DFT results

1. cubic TaNbMo₂ in F4̄3m: SevenNet-l3i5 (machine-learned potential) shear modulus (Hill average) 27.94 GPa, Young's modulus (Hill average) 80.55 GPa, energy relative to the P4/mmm structure 110.2 meV/atom, Poisson's ratio (Hill average) 0.441, longitudinal speed of sound in a polycrystal 4.817 km/s, transverse speed of sound in a polycrystal 1.562 km/s